Computed values

r²SCAN+rVV10 gives a neutral Se atom on As's site in clean GaAs(111)A-(2×2) surface (1.66 nm² cell) (remark: includes a rearrangement of the surface) a Bader charge of the Se atom (in the second atomic layer (a fourfold site)) of -0.82 e. r²SCAN+rVV10 predicts that Se incorporated on the Sb sublattice (Se(Sb)) in InSb has a Bader charge of the Se atom in charge state +1 of -0.85 e.